Sr₆PtBi₂ in #189, (10-10) surface, 7.6 Å slab; r2SCAN+SOC (remark: doubtful: it includes the strain energy of another functional's geometry); specific surface energy: 0.46 J/m2
Ba₂Zn in #140; DFT (r2SCAN); lattice constant a: 8.185 Å; lattice constant c: 7.789 Å; crystal density: 4.329 g/cm^3; average distance from each atom to its closest neighbor: 3.535 Å; minimum atomic pair distance r_min: 3.535 Å